With transition-state theory on optB88-vdW//r2SCAN+rVV10 (no better than guessing on published processes), we obtain for the initial uptake of trimethylgallium after the inhibitor (dimethylamino)trimethylsilane (100 Pa; a full layer wherever it stays) on bare Mo(110) versus amorphous Al2O3 with 7.2 OH per nm² (precursor at 10 Pa) (remark: r2SCAN+rVV10 missed its lab check on sticking probabilities; first steps on ideal surfaces, not a film's selectivity; one patch of a glass that a learned potential made; the slab has a lower form; this approach missed its lab check on selectivity; uptake on Mo(110) is rough) a log10 of the uptake rate ratio of Mo(110) to Al2O3 at 150 °C of 8.3.